Relaxed structures from a DFT study of a Ge vacancy near the interface of HfO2 on Ge(001)

They can include metastable forms and reference structures, such as a clean host or a free molecule. Learned potentials proposed many of the starting structures, and made any amorphous part.

A periodic cell (Ge87H4Hf37O86, charge +2), relaxed in r2SCAN:
214
Lattice="11.3521 0 0 0 11.3521 0 -0.0988 -0.4446 27.7928" pbc="T T T"
Ge 0.343 2.38 0.504
Ge 8.152 5.462 0.546
Ge 5.866 7.879 0.527
Ge 11.106 8.688 0.517
Ge 3.284 4.926 0.596
Ge 2.631 -0.008 0.681
Ge 5.092 3.149 0.659
Ge 8.82 11.217 0.688
Ge 9.801 6.959 1.734
Ge 7.077 9.73 1.729
Ge 1.448 4.047 1.936
Ge 4.171 6.809 1.933
Ge 4.19 1.318 1.984
Ge 6.911 4.018 2.046
Ge 1.292 9.816 2.045
Ge 10.074 1.333 2.104
Ge 11.269 5.528 3.195
Ge 5.654 11.152 3.236
Ge 2.767 8.314 3.315
Ge 8.449 8.351 3.288
Ge 8.46 2.667 3.387
Ge 2.747 2.625 3.469
Ge 5.599 5.519 3.47
Ge 11.327 11.186 3.561
Ge 9.889 4.139 4.744
Ge 1.327 6.885 4.722
Ge 4.229 9.754 4.72
Ge 7.046 1.184 4.753
Ge 4.172 4.071 4.844
Ge 7.037 6.975 4.793
Ge 9.818 9.733 4.819
Ge 1.395 1.243 4.931
Ge 5.628 2.628 6.181
Ge 11.274 2.685 6.223
Ge 2.729 5.491 6.209
Ge 8.463 5.546 6.177
Ge 11.279 8.309 6.171
Ge 5.616 8.369 6.222
Ge 2.841 11.141 6.236
Ge 8.411 11.157 6.245
Ge 9.857 1.239 7.634
Ge 7.04 4.092 7.572
Ge 4.141 6.948 7.606
Ge 9.86 6.934 7.633
Ge 1.358 9.722 7.592
Ge 4.245 1.225 7.655
Ge 1.343 4.065 7.663
Ge 7.012 9.766 7.715
Ge 8.451 2.694 9.017
Ge 5.586 5.513 8.97
Ge 11.247 5.487 9.019
Ge 11.304 11.134 9.025
Ge 2.8 2.625 9.063
Ge 2.691 8.307 9.068
Ge 8.508 8.373 9.112
Ge 5.583 11.179 9.151
Ge 4.221 4.088 10.439
Ge 6.969 6.957 10.396
Ge 1.334 1.193 10.471
Ge 7.114 1.251 10.461
Ge 9.851 4.106 10.465
Ge 1.269 6.857 10.471
Ge 4.056 9.74 10.524
Ge 10.017 9.732 10.6
Ge -0.016 2.679 11.822
Ge 5.665 2.675 11.819
Ge 2.746 5.49 11.826
Ge 8.382 5.577 11.795
Ge 5.555 8.37 11.837
Ge 8.596 -0.106 11.895
Ge 2.726 -0.121 12.063
Ge 0.015 8.188 12.131
Ge 6.992 9.917 13.115
Ge 7.091 4.082 13.207
Ge 3.926 7.106 13.214
Ge 4.237 1.352 13.266
Ge 1.3 4.148 13.294
Ge 10.049 1.276 13.365
Ge 9.735 6.862 13.406
O 1.784 10.5 13.694
Ge 1.869 8.562 13.938
Ge 5.623 5.699 14.388
Ge 10.733 4.981 14.544
Ge 5.601 -0.117 14.601
Ge 2.695 2.631 14.635
Ge 9.011 3.21 14.57
Ge 8.041 8.305 14.553
Ge 0.476 0.147 14.759
O 6.567 7.227 14.792
O 1.578 1.405 15.449
O 4.601 10.094 15.445
H 6.51 0.716 15.559
O 1.626 8.17 15.623
H 11.144 5.233 15.985
O 11.213 10.532 16.027
O 3.562 2.864 16.139
O 5.731 5.269 16.129
O 3.086 5.6 16.243
O 7.774 8.845 16.236
O 8.57 3.05 16.275
O 8.293 6.026 16.666
Hf 6.399 7.229 16.934
O 4.498 7.957 17.229
Hf 2.204 7.038 17.251
O 2.31 10.732 17.331
O 8.342 0.493 17.545
O 4.452 0.779 17.487
O 5.803 3.093 17.544
Hf 7.474 4.257 17.452
Hf 4.049 4.398 17.522
Hf 4.25 10.018 17.451
Hf 2.491 1.421 17.627
O 0.362 6.091 17.751
O 10.153 8.689 17.784
O 6.252 10.356 17.933
Hf 6.4 1.196 18.018
O 2.135 3.426 18.042
Hf 0.459 10.123 18.041
O 0.381 1.071 18.079
Hf 9.745 6.76 18.092
Hf 8.305 9.838 18.079
O 5.874 5.753 18.445
Hf 9.833 1.525 18.613
O 7.697 7.783 18.554
O 1.774 8.52 18.702
O 10.463 3.572 18.848
O 2.905 5.763 18.783
O 7.988 2.676 18.927
O 8.389 5.242 18.993
Hf 0.869 4.476 19.125
O 9.972 10.773 19.151
O 4.09 9.971 19.57
O 2.861 1.283 19.702
O 4.28 3.797 19.804
O 5.82 0.959 19.905
O 1.065 10.638 19.93
Hf 6.878 6.5 20.001
O 10.196 6.702 20.004
O 7.707 10.204 20.055
Hf 9.012 3.907 20.456
O 6.038 8.203 20.582
Hf 2.478 9.214 20.629
O 9.976 1.684 20.689
O 1.179 3.063 20.658
Hf 3.421 5.504 20.744
Hf 5.76 10.288 20.72
Hf 4.434 2.116 20.817
O 1.268 5.606 20.849
Hf 1.251 1.039 21.037
O 3.387 7.426 21.207
Hf 9.388 10.426 21.158
O 7.851 5.369 21.346
O 5.364 5.797 21.474
O 10.455 4.501 21.719
Hf 10.899 6.793 21.85
O 0.857 8.383 21.916
O 9.424 8.597 21.917
O 8.064 3.039 22.125
O 4.198 9.585 22.055
O 2.06 10.801 22.116
O 10.938 -0.21 22.279
O 3.046 1.72 22.274
O 5.414 0.374 22.354
O 2.994 4.442 22.421
Hf 5.12 7.776 22.409
O 8.317 0.201 22.472
O 5.266 3.102 22.514
Hf 0.95 4.085 22.466
Hf 9.557 1.814 22.802
Hf 6.696 4.512 22.78
O 6.736 9.296 22.788
O 0.346 2.083 23.024
Hf 3.642 -0.115 23.385
O 0.742 5.893 23.448
O 9.534 6.488 23.388
O 6.753 6.759 23.35
Hf 0.676 9.771 23.396
Hf 8.347 8.2 23.704
Hf 6.741 -0.208 23.914
Hf 3.723 3.285 23.889
O 4.588 7.499 24.34
O 2.524 9.694 24.251
O 9.637 3.397 24.411
O 10.411 8.98 24.415
O 1.691 3.702 24.508
O 9.761 0.955 24.683
O 4.835 4.735 24.664
O 7.358 4.656 24.669
O 2.917 1.428 24.766
O 4.996 10.518 24.759
O 7.153 1.562 24.855
O 8.1 9.939 24.915
Hf 0.892 1.732 25.02
O 0.491 -0.259 25.076
Hf 9.302 5.397 25.05
Hf 6.066 6.309 25.284
Hf 1.406 5.704 25.405
O 8.087 7.052 25.488
Hf 9.909 10.503 25.631
Hf 3.628 8.792 25.662
Hf 8.675 2.283 25.848
O 2.181 7.454 25.825
O 10.967 5.683 26.112
O 11.034 2.303 26.637
O 5.232 7.771 26.678
O 2.573 4.749 26.79
O 8.636 4.09 26.938
O 8.698 0.459 27.011
H 5.473 2.291 27.049
H 0.36 7.864 27.02
O 3.298 9.92 27.273
O 6.686 5.988 27.594
O 9.939 9.635 27.608
O 1.459 0.762 27.657

A periodic cell (Ge87H4Hf37O86, charge +1, net moment 1 μB), relaxed in r2SCAN:
214
Lattice="11.3521 0 0 0 11.3521 0 -0.0988 -0.4446 27.7928" pbc="T T T"
Ge 0.315 2.406 0.466
Ge 8.133 5.479 0.526
Ge 5.844 7.901 0.512
Ge 11.057 8.724 0.472
Ge 2.619 0.026 0.624
Ge 5.066 3.17 0.647
Ge 3.262 4.943 0.624
Ge 8.758 11.262 0.678
Ge 9.777 6.982 1.701
Ge 7.042 9.751 1.716
Ge 1.413 4.053 1.931
Ge 4.155 6.835 1.922
Ge 4.159 1.336 1.96
Ge 6.89 4.039 2.021
Ge 1.269 9.846 1.977
Ge 10.05 1.36 2.072
Ge 11.237 5.548 3.17
Ge 5.613 11.167 3.213
Ge 2.726 8.339 3.27
Ge 8.427 8.37 3.259
Ge 8.438 2.693 3.36
Ge 5.581 5.536 3.449
Ge 2.715 2.632 3.454
Ge 11.31 11.203 3.509
Ge 7.02 1.201 4.711
Ge 9.852 4.169 4.722
Ge 1.307 6.897 4.687
Ge 4.169 9.779 4.683
Ge 4.153 4.081 4.809
Ge 7.015 6.996 4.765
Ge 9.815 9.749 4.769
Ge 1.349 1.261 4.908
Ge 11.259 8.317 6.132
Ge 5.601 2.637 6.151
Ge 11.234 2.718 6.2
Ge 2.704 5.486 6.174
Ge 8.43 5.568 6.163
Ge 5.56 8.384 6.158
Ge 2.792 11.165 6.213
Ge 8.411 11.178 6.175
Ge 7.009 4.097 7.549
Ge 4.197 1.254 7.623
Ge 9.813 1.272 7.6
Ge 4.114 6.945 7.557
Ge 9.855 6.947 7.605
Ge 1.313 9.737 7.567
Ge 6.984 9.79 7.587
Ge 1.323 4.072 7.653
Ge 5.534 5.496 8.941
Ge 8.418 2.721 9.014
Ge 11.247 5.512 9.019
Ge 2.693 8.327 9.009
Ge 8.426 8.392 8.988
Ge 5.612 11.206 9.026
Ge 11.239 11.158 8.981
Ge 2.739 2.608 9.084
Ge 6.996 6.916 10.303
Ge 7.008 1.305 10.432
Ge 4.174 9.733 10.357
Ge 1.306 1.111 10.493
Ge 4.128 4.134 10.455
Ge 9.896 4.075 10.461
Ge 1.235 6.965 10.465
Ge 9.802 9.82 10.471
Ge 8.413 5.57 11.741
Ge 5.576 8.297 11.717
Ge 5.576 2.714 11.841
Ge 8.497 0.018 11.889
Ge 11.286 2.575 11.881
Ge 2.634 5.533 11.865
Ge 11.201 8.399 11.917
Ge 2.854 11.073 11.915
Ge 6.93 9.881 13.023
Ge 4.089 1.351 13.24
Ge 7.114 4.075 13.18
Ge 4.058 7.004 13.193
O 2.258 9.925 13.221
Ge 1.247 4.106 13.314
Ge 9.769 6.947 13.315
Ge 10.01 1.206 13.498
Ge 5.72 5.656 14.361
Ge 3.049 8.88 14.448
Ge 5.434 -0.215 14.472
Ge 9.011 3.209 14.506
Ge 10.685 5.035 14.49
Ge 8.044 8.327 14.487
Ge 2.582 2.591 14.753
O 6.597 7.227 14.783
Ge 0.345 0.006 15.243
O 4.251 9.994 15.315
H 6.287 0.396 15.6
O 1.453 1.541 15.726
O 2.025 8.353 15.763
H 11.099 5.327 15.924
O 3.637 2.861 16.141
O 5.801 5.243 16.114
O 7.832 8.836 16.198
O 8.658 3.041 16.255
O 3.157 5.601 16.255
O 8.348 6.013 16.66
O 10.75 0.123 16.813
Hf 6.49 7.195 16.916
O 4.61 7.959 17.227
Hf 2.264 7.011 17.304
Hf 7.552 4.216 17.435
O 2.211 10.764 17.391
O 8.219 0.464 17.514
O 4.418 0.684 17.492
O 5.861 3.054 17.543
Hf 4.121 4.389 17.507
Hf 4.169 9.927 17.626
Hf 2.528 1.427 17.727
O 10.232 8.715 17.745
O 0.43 6.101 17.771
O 6.195 10.275 17.87
Hf 6.361 1.148 18.034
Hf 8.3 9.84 18.032
O 2.217 3.434 18.079
Hf 9.802 6.764 18.084
Hf 0.434 10.134 18.208
Hf 9.896 1.468 18.401
O 5.963 5.717 18.436
O 7.775 7.769 18.539
O 1.979 8.52 18.727
O 0.613 1.103 18.753
O 10.554 3.518 18.771
O 3.015 5.749 18.8
O 8.088 2.623 18.886
O 8.497 5.207 18.966
Hf 0.917 4.458 19.146
O 9.904 10.814 19.169
O 4.109 9.958 19.642
O 2.947 1.198 19.82
O 4.348 3.738 19.848
O 5.853 0.911 19.927
Hf 6.95 6.487 19.988
O 10.263 6.776 19.988
O 7.688 10.153 20.011
O 0.898 10.352 20.097
Hf 9.097 3.823 20.406
O 6.049 8.17 20.563
O 10.058 1.717 20.674
O 1.267 3.063 20.682
Hf 2.499 9.141 20.739
Hf 1.107 1.02 20.842
Hf 3.494 5.443 20.765
O 1.336 5.601 20.849
Hf 5.806 10.262 20.789
Hf 4.491 2.077 20.913
Hf 9.343 10.419 21.153
O 7.946 5.349 21.301
O 3.424 7.371 21.253
O 5.442 5.775 21.456
O 10.534 4.507 21.651
Hf 10.934 6.76 21.858
O 9.433 8.595 21.922
O 0.903 8.347 22.031
O 8.119 3.019 22.086
O 4.175 9.556 22.105
O 2.033 10.876 22.095
O 10.867 -0.161 22.294
O 8.253 0.206 22.412
O 5.406 0.37 22.353
O 3.16 1.783 22.422
Hf 5.155 7.748 22.407
Hf 1.016 4.053 22.486
O 3.052 4.459 22.476
O 5.35 3.146 22.564
Hf 6.8 4.515 22.743
O 6.733 9.303 22.739
Hf 9.607 1.785 22.778
O 0.348 2.107 23.111
O 6.784 6.747 23.349
Hf 3.613 -0.082 23.383
O 9.553 6.474 23.385
Hf 0.64 9.84 23.396
O 0.744 5.846 23.454
Hf 8.361 8.187 23.704
Hf 6.731 -0.195 23.929
Hf 3.789 3.275 23.948
O 4.604 7.498 24.328
O 2.464 9.776 24.289
O 9.584 3.38 24.392
O 10.378 9.019 24.416
O 1.759 3.706 24.541
O 9.506 0.91 24.638
O 7.356 4.637 24.668
O 4.988 10.49 24.732
O 4.809 4.751 24.813
O 2.987 1.428 24.874
O 6.944 1.592 24.89
O 8.033 9.899 24.924
O 0.384 -0.17 25.052
Hf 0.997 1.765 25.091
Hf 9.321 5.382 25.058
Hf 6.061 6.299 25.297
Hf 1.428 5.713 25.409
O 8.116 7.03 25.486
Hf 3.637 8.821 25.625
Hf 9.834 10.537 25.623
Hf 8.528 2.309 25.784
O 2.194 7.472 25.791
O 10.98 5.686 26.109
O 11.02 2.327 26.599
O 5.226 7.796 26.66
O 2.517 4.772 26.838
O 8.621 4.099 26.926
H 0.27 7.912 26.95
O 8.612 0.501 27.001
H 5.429 2.317 27.03
O 3.31 9.942 27.241
O 1.466 0.82 27.586
O 6.663 6.005 27.575
O 9.878 9.679 27.598

A periodic cell (Ge87H4Hf37O86), relaxed in r2SCAN:
214
Lattice="11.3521 0 0 0 11.3521 0 -0.0988 -0.4446 27.7928" pbc="T T T"
Ge 0.326 2.417 0.458
Ge 8.15 5.478 0.52
Ge 5.862 7.9 0.509
Ge 11.076 8.723 0.476
Ge 2.635 0.046 0.596
Ge 3.279 4.949 0.639
Ge 5.084 3.182 0.65
Ge 8.777 11.259 0.681
Ge 9.791 6.983 1.7
Ge 7.058 9.75 1.72
Ge 1.426 4.058 1.936
Ge 4.173 6.846 1.929
Ge 4.175 1.34 1.95
Ge 6.909 4.047 2.024
Ge 1.291 9.865 1.963
Ge 10.074 1.359 2.073
Ge 11.251 5.557 3.176
Ge 5.626 11.173 3.214
Ge 2.744 8.361 3.272
Ge 8.446 8.371 3.264
Ge 8.459 2.699 3.359
Ge 2.733 2.631 3.454
Ge 5.6 5.545 3.455
Ge 11.335 11.205 3.515
Ge 7.038 1.209 4.71
Ge 9.869 4.176 4.727
Ge 1.317 6.921 4.687
Ge 4.189 9.79 4.697
Ge 4.167 4.088 4.81
Ge 7.033 7.001 4.775
Ge 9.836 9.752 4.774
Ge 1.373 1.264 4.918
Ge 5.622 2.648 6.154
Ge 11.253 2.727 6.202
Ge 2.714 5.503 6.165
Ge 8.449 5.574 6.176
Ge 11.272 8.328 6.157
Ge 5.589 8.397 6.171
Ge 2.809 11.17 6.238
Ge 8.425 11.181 6.175
Ge 4.124 6.958 7.55
Ge 4.232 1.27 7.638
Ge 9.827 1.277 7.598
Ge 1.331 4.096 7.647
Ge 7.026 4.106 7.568
Ge 9.856 6.951 7.633
Ge 1.327 9.745 7.599
Ge 7.018 9.797 7.611
Ge 5.542 5.517 8.945
Ge 8.44 2.718 9.029
Ge 11.275 5.532 9.036
Ge 2.716 8.32 9.021
Ge 8.451 8.415 9.043
Ge 5.631 11.201 9.047
Ge 11.234 11.173 9.006
Ge 2.754 2.636 9.07
Ge 6.972 6.94 10.334
Ge 4.138 9.797 10.375
Ge 1.369 1.11 10.473
Ge 7.042 1.305 10.465
Ge 4.152 4.149 10.458
Ge 9.902 4.09 10.472
Ge 1.204 7.009 10.482
Ge 9.922 9.739 10.545
Ge 5.518 8.338 11.744
Ge 2.658 5.594 11.839
Ge 8.407 5.605 11.761
Ge 8.506 -0.081 11.895
Ge 0.042 2.629 11.851
Ge 5.558 2.693 11.857
Ge 2.602 10.866 11.975
Ge 0.174 8.606 12.111
Ge 3.963 1.271 13.089
Ge 6.882 9.885 13.087
Ge 7.057 4.128 13.162
Ge 9.841 7.038 13.191
Ge 1.291 4.18 13.326
Ge 3.879 7.199 13.253
Ge 9.977 1.328 13.401
Ge 5.598 5.732 14.349
Ge 5.315 -0.177 14.448
Ge 10.691 5.124 14.438
Ge 9.002 3.311 14.511
Ge 8.065 8.305 14.461
Ge 2.572 9.278 14.506
O 1.195 10.458 14.54
Ge 2.636 2.611 14.703
O 6.607 7.217 14.782
Ge 0.188 0.392 15.155
O 4.097 10.095 15.332
H 6.147 0.484 15.575
O 1.425 1.624 15.72
H 11.076 5.38 15.889
O 1.992 8.321 15.892
O 3.642 2.817 16.143
O 5.79 5.244 16.097
O 7.867 8.801 16.195
O 8.703 3.035 16.257
O 3.157 5.557 16.266
O 10.807 0.007 16.721
O 8.369 5.982 16.66
Hf 6.517 7.172 16.894
O 4.657 7.951 17.232
Hf 2.275 6.973 17.32
Hf 7.57 4.199 17.428
O 2.248 10.749 17.409
O 8.267 0.448 17.505
O 4.445 0.684 17.528
O 5.89 3.032 17.521
Hf 4.149 4.367 17.499
Hf 4.208 9.917 17.58
Hf 2.558 1.411 17.725
O 10.258 8.665 17.739
O 0.447 6.049 17.793
O 6.229 10.273 17.839
Hf 6.394 1.129 18.021
Hf 8.33 9.807 18.005
O 2.248 3.408 18.1
Hf 9.824 6.724 18.08
Hf 0.483 10.068 18.169
Hf 9.902 1.448 18.439
O 5.986 5.683 18.431
O 7.802 7.745 18.539
O 0.618 1.089 18.711
O 10.567 3.497 18.79
O 3.051 5.713 18.818
O 1.962 8.468 18.765
O 8.106 2.601 18.89
O 8.508 5.181 18.965
O 9.943 10.773 19.13
Hf 0.94 4.427 19.154
O 4.127 9.927 19.617
O 2.963 1.179 19.817
O 5.882 0.89 19.918
O 4.385 3.71 19.864
Hf 6.967 6.466 19.974
O 10.278 6.726 19.994
O 7.712 10.139 19.991
O 0.924 10.338 20.067
Hf 9.113 3.815 20.41
O 6.066 8.149 20.551
O 10.056 1.665 20.651
O 1.272 3.024 20.694
Hf 2.52 9.118 20.724
Hf 1.129 0.982 20.814
Hf 3.52 5.417 20.774
Hf 5.821 10.24 20.764
Hf 4.521 2.049 20.915
O 1.353 5.567 20.858
Hf 9.366 10.407 21.129
O 7.965 5.336 21.299
O 3.441 7.347 21.263
O 5.464 5.757 21.459
O 10.55 4.458 21.671
Hf 10.966 6.73 21.855
O 9.454 8.589 21.909
O 0.917 8.329 22.027
O 8.137 2.997 22.079
O 4.199 9.541 22.09
O 2.052 10.856 22.08
O 10.891 -0.174 22.28
O 5.429 0.351 22.337
O 8.278 0.185 22.401
O 3.188 1.762 22.424
Hf 5.179 7.733 22.4
Hf 1.038 4.014 22.499
O 3.071 4.428 22.483
O 5.375 3.125 22.567
Hf 6.82 4.5 22.741
O 6.755 9.285 22.726
Hf 9.631 1.767 22.782
O 0.361 2.086 23.146
O 6.805 6.734 23.345
Hf 3.636 -0.103 23.37
O 9.578 6.459 23.376
Hf 0.655 9.827 23.387
O 0.765 5.813 23.455
Hf 8.383 8.173 23.689
Hf 6.755 -0.21 23.913
Hf 3.817 3.25 23.954
O 4.626 7.486 24.321
O 2.479 9.764 24.277
O 9.584 3.363 24.385
O 10.393 9.006 24.407
O 9.502 0.887 24.629
O 1.79 3.679 24.556
O 7.37 4.626 24.665
O 5.011 10.469 24.715
O 4.826 4.739 24.813
O 3.026 1.402 24.875
O 6.951 1.576 24.884
O 8.045 9.878 24.916
O 0.393 -0.186 25.05
Hf 1.038 1.737 25.124
Hf 9.338 5.367 25.053
Hf 6.08 6.289 25.295
Hf 1.451 5.694 25.413
O 8.139 7.016 25.477
Hf 3.655 8.809 25.617
Hf 9.842 10.521 25.62
Hf 8.536 2.296 25.782
O 2.214 7.458 25.776
O 10.998 5.668 26.102
O 11.019 2.323 26.589
O 5.241 7.792 26.654
O 2.533 4.772 26.848
O 8.632 4.09 26.918
O 8.624 0.49 26.995
H 5.442 2.342 27.028
H 0.28 7.902 26.951
O 3.318 9.953 27.213
O 1.499 0.859 27.542
O 6.678 6.002 27.563
O 9.892 9.674 27.591

A periodic cell (Ge87H4Hf37O86, charge -1, net moment 1 μB), relaxed in r2SCAN:
214
Lattice="11.3521 0 0 0 11.3521 0 -0.0988 -0.4446 27.7928" pbc="T T T"
Ge 0.326 2.464 0.468
Ge 8.152 5.515 0.513
Ge 5.856 7.937 0.499
Ge 11.066 8.776 0.458
Ge 2.64 0.076 0.589
Ge 5.077 3.227 0.65
Ge 3.274 5 0.66
Ge 8.768 11.303 0.662
Ge 9.791 7.025 1.692
Ge 7.057 9.789 1.713
Ge 4.182 6.886 1.942
Ge 4.175 1.377 1.951
Ge 1.427 4.093 1.953
Ge 6.905 4.091 2.023
Ge 1.278 9.912 1.96
Ge 10.067 1.393 2.065
Ge 11.25 5.6 3.178
Ge 5.63 11.211 3.216
Ge 2.743 8.406 3.262
Ge 8.444 8.409 3.262
Ge 8.458 2.738 3.353
Ge 2.734 2.664 3.465
Ge 5.604 5.583 3.466
Ge 11.326 11.25 3.52
Ge 7.042 1.249 4.713
Ge 9.868 4.211 4.726
Ge 1.315 6.97 4.682
Ge 4.193 9.821 4.695
Ge 4.166 4.127 4.821
Ge 7.036 7.039 4.786
Ge 9.827 9.791 4.782
Ge 1.369 1.302 4.93
Ge 5.622 2.683 6.16
Ge 11.253 2.773 6.216
Ge 2.715 5.563 6.164
Ge 8.454 5.608 6.181
Ge 5.59 8.433 6.187
Ge 11.271 8.37 6.16
Ge 2.813 11.196 6.231
Ge 8.415 11.217 6.192
Ge 4.231 1.288 7.627
Ge 9.834 1.301 7.606
Ge 7.026 4.145 7.572
Ge 1.332 4.17 7.645
Ge 4.123 6.999 7.577
Ge 9.855 6.995 7.638
Ge 1.338 9.774 7.605
Ge 7.008 9.832 7.643
Ge 11.281 -0.128 9.011
Ge 2.761 2.692 9.012
Ge 8.433 2.742 9.021
Ge 5.552 5.561 8.964
Ge 5.596 -0.136 9.076
Ge 11.269 5.594 9.057
Ge 2.724 8.375 9.065
Ge 8.466 8.448 9.067
Ge 1.415 1.201 10.439
Ge 7.036 1.317 10.446
Ge 4.168 4.136 10.428
Ge 6.941 7.017 10.375
Ge 9.878 4.137 10.454
Ge 1.25 7.025 10.544
Ge 4.07 9.874 10.472
Ge 9.948 9.81 10.556
Ge 8.371 5.608 11.747
Ge 0 2.64 11.805
Ge 5.555 2.679 11.844
Ge 2.66 5.505 11.823
Ge 5.508 8.434 11.815
Ge 8.538 -0.034 11.871
Ge 2.474 10.957 12.032
Ge 0.065 8.521 12.18
Ge 4.028 1.222 13.116
Ge 7.105 4.064 13.146
Ge 6.96 9.957 13.115
Ge 3.965 7.007 13.21
Ge 1.273 4.12 13.313
Ge 9.765 6.965 13.265
Ge 10.044 1.262 13.387
Ge 5.686 5.631 14.348
O 2.87 7.9 14.283
Ge 5.51 -0.059 14.535
Ge 9.034 3.228 14.477
Ge 10.696 5.063 14.46
Ge 8.029 8.301 14.506
Ge 1.48 9.031 14.509
Ge 2.664 2.555 14.66
O 6.578 7.197 14.78
Ge 0.369 0.089 15.044
H 6.389 0.817 15.497
O 4.583 10.155 15.479
O 1.518 1.449 15.632
H 11.091 5.347 15.901
O 3.607 2.841 16.127
O 5.799 5.2 16.106
O 8.621 3.009 16.207
O 1.165 8.432 16.24
O 7.792 8.795 16.228
O 3.124 5.585 16.314
O 10.909 -0.214 16.606
O 8.341 5.967 16.652
Hf 6.426 7.17 16.906
O 4.57 7.932 17.217
Hf 2.153 6.955 17.333
Hf 7.498 4.183 17.357
O 2.295 10.684 17.379
O 8.307 0.397 17.497
O 4.474 0.729 17.516
Hf 4.082 4.356 17.544
Hf 4.275 9.955 17.451
Hf 2.558 1.373 17.646
O 5.829 3.043 17.56
O 0.368 5.972 17.821
O 10.15 8.535 17.84
Hf 6.432 1.139 18.01
Hf 0.496 9.868 18.029
O 6.251 10.28 18.005
O 2.221 3.363 18.09
Hf 9.74 6.611 18.131
Hf 8.335 9.759 18.053
O 5.841 5.705 18.428
Hf 9.904 1.395 18.467
O 7.721 7.689 18.548
O 0.619 1.151 18.636
O 8.059 2.559 18.844
O 10.499 3.492 18.837
O 1.912 8.336 18.83
O 8.355 5.125 18.948
O 2.882 5.668 18.862
O 9.998 10.702 19.067
Hf 0.908 4.371 19.174
O 4.1 9.921 19.577
O 2.996 1.172 19.77
O 5.899 0.921 19.903
O 4.335 3.742 19.874
O 0.985 10.331 19.94
Hf 6.875 6.419 19.968
O 7.757 10.12 20.033
O 10.188 6.477 20.083
Hf 9 3.766 20.388
O 6.04 8.139 20.533
O 9.927 1.507 20.573
Hf 1.198 0.926 20.695
O 1.265 2.982 20.715
Hf 2.545 9.137 20.681
Hf 5.806 10.237 20.659
Hf 3.448 5.419 20.808
Hf 4.528 2.06 20.894
O 1.203 5.511 20.923
Hf 9.413 10.519 21.103
O 7.915 5.306 21.296
O 3.402 7.342 21.289
O 5.409 5.752 21.47
O 10.412 3.931 21.83
Hf 10.989 6.821 21.871
O 9.525 8.664 21.891
O 0.921 8.366 22.037
O 2.084 10.845 22.017
O 8.006 2.945 22.056
O 4.227 9.552 22.059
O 10.966 -0.101 22.259
O 5.439 0.36 22.281
O 8.319 0.225 22.42
O 3.19 1.767 22.404
Hf 5.176 7.75 22.387
Hf 0.983 3.952 22.542
O 3.017 4.438 22.502
O 5.334 3.142 22.552
O 6.774 9.287 22.709
Hf 9.677 1.899 22.763
Hf 6.787 4.494 22.753
Hf 3.656 -0.088 23.322
O 0.383 2.083 23.305
O 9.549 6.484 23.317
O 6.799 6.746 23.326
Hf 0.652 9.89 23.377
O 0.651 5.766 23.459
Hf 8.385 8.226 23.637
Hf 6.774 -0.173 23.846
Hf 3.812 3.264 23.951
O 4.628 7.517 24.314
O 2.476 9.829 24.262
O 9.539 3.415 24.386
O 10.387 9.06 24.387
O 9.474 0.959 24.617
O 1.815 3.714 24.615
O 7.365 4.649 24.682
O 5.017 10.477 24.672
O 4.836 4.762 24.789
O 3.077 1.425 24.871
O 6.892 1.606 24.863
O 8.033 9.913 24.893
Hf 9.338 5.415 25.019
O 0.383 -0.161 25.079
Hf 1.092 1.741 25.199
Hf 6.086 6.326 25.276
Hf 1.428 5.722 25.41
O 8.136 7.057 25.443
Hf 3.658 8.854 25.58
Hf 9.815 10.584 25.591
Hf 8.469 2.344 25.747
O 2.197 7.501 25.687
O 10.975 5.725 26.107
O 11.039 2.384 26.608
O 5.222 7.819 26.65
O 8.625 4.121 26.923
O 2.508 4.893 26.894
H 0.291 7.955 26.944
O 8.597 0.539 26.985
H 5.434 2.385 27.028
O 3.306 9.974 27.202
O 1.521 0.914 27.544
O 6.685 6.05 27.56
O 9.882 9.722 27.571
